With the RPA on formation and cohesion (on r2SCAN's orbitals), we obtain for vanadium digermanide (space group P6_222) a RPA-calculated E_form of -0.17 eV per atom.
With the RPA on formation and cohesion (on r2SCAN's orbitals), we obtain for Sc3TiN4 (space group Cmmm) (remark: from hcp Ti) a RPA-calculated E_form of -2.00 eV per atom.
With the RPA on formation and cohesion (on r2SCAN's orbitals), we obtain for AsSc3Te2 (space group R-3m) (remark: from grey As) a RPA-calculated E_form of -1.40 eV per atom.
With the RPA on formation and cohesion (on r2SCAN's orbitals), we obtain for GeTe2 (space group I-42d) a RPA-calculated E_form of -0.02 eV per atom and an E_coh (RPA) of 2.79 eV per atom.
With the RPA on formation and cohesion (on r2SCAN's orbitals), we obtain for the gallium tin bromide Ga2SnBr6 (space group R3) (remark: from white Sn) a RPA-calculated E_form of -0.85 eV per atom.
With the RPA on formation and cohesion (on r2SCAN's orbitals), we obtain for NiAuBi2 (space group P-3m1) a RPA-calculated E_form of -0.03 eV per atom and an E_coh (RPA) of 3.18 eV per atom.
With the RPA on formation and cohesion (on r2SCAN's orbitals), we obtain for the manganese cobalt silicide Mn2Co3Si (space group P-3m1) (remark: from α-Mn and ferromagnetic hcp Co) a RPA-calculated E_form of -0.25 eV per atom.
Calculations on Ti4GeSi3 (space group P21/m) with the RPA on formation and cohesion (on r2SCAN's orbitals) (remark: from hcp Ti) yield a RPA-calculated E_form of -0.66 eV per atom.
With the RPA on formation and cohesion (on r2SCAN's orbitals), we obtain for VNi6Ge (space group P4/mmm) a RPA-calculated E_form of -0.18 eV per atom.
Calculations on the yttrium nitride Y3N2 (space group R-3m) with the RPA on formation and cohesion (on r2SCAN's orbitals) yield a RPA-calculated E_form of -1.46 eV per atom and an E_coh (RPA) of 5.93 eV per atom.
Calculations on Nb3Bi intermetallic (space group Pm-3n) with the RPA on formation and cohesion (on r2SCAN's orbitals) yield a RPA-calculated E_form of -0.10 eV per atom and an E_coh (RPA) of 5.95 eV per atom.
With the RPA on formation and cohesion (on r2SCAN's orbitals), we obtain for the silver bismuth telluride Ag3BiTe4 (space group I-42m) a RPA-calculated E_form of 0.05 eV per atom and an E_coh (RPA) of 2.41 eV per atom.
With the RPA on formation and cohesion (on r2SCAN's orbitals), we obtain for the scandium gallium sulfide Sc4GaS3 (space group I4/mmm) a RPA-calculated E_form of -1.68 eV per atom and an E_coh (RPA) of 5.01 eV per atom.
Calculations on Ni3IrGe2 (space group Pmc21) with the RPA on formation and cohesion (on r2SCAN's orbitals) yield a RPA-calculated E_form of -0.25 eV per atom and an E_coh (RPA) of 4.87 eV per atom.
With the RPA on formation and cohesion (on r2SCAN's orbitals), we obtain for Zr3RuO (space group Cmcm) (remark: from hcp Zr) a RPA-calculated E_form of -1.38 eV per atom.
Calculations on the titanium molybdenum carbide Ti3MoC3 (space group Cmcm) with the RPA on formation and cohesion (on r2SCAN's orbitals) (remark: from hcp Ti) yield a RPA-calculated E_form of -0.71 eV per atom.